Computed values

rhombohedral Bi2Se3 in R-3m, +3% uniaxial strain along [1-100], other dimensions held by PBEsol+D3(BJ) → calculated band gap Eg 0.33 eV; vs measured: unstrained Bi2Se3 (tetradymite, R-3m): band gap 0.27 eV (298 K)
trigonal GeMn2F6 in P-31m by HSE06 → calculated band gap Eg 4.36 eV
monoclinic Sr2As2O2Se3 in C2/m by mBJ → calculated band gap Eg 1.31 eV
rhombohedral BaSrScSbO6 in R3, keeping the BaSrScBiO6 lattice by AK13 → calculated band gap Eg 3.67 eV